Computed values

- low-density a-InGaZnO4 model with ρ = 4.75 g·cm⁻³, O atom (neighbours Ga at 1.85 Å (which has 4 O), Ga at 1.89 Å (3 O), In at 2.21 Å (5 O), In at 2.58 Å (5 O); 3.02 Å from the defect) at interstitial H (charge -1; as H on metal; nearest metals Ga at 1.5 Å, Ga at 3.2 Å and In at 4.0 Å): LAK on r2SCAN geometries (remark: such values missed their lab check; a learned potential made the glass; usually not the lowest form at this charge; the sign means little, as η is near 1) ¹⁷O QCC (C_Q) -3.00 MHz, electric field gradient asymmetry parameter 0.93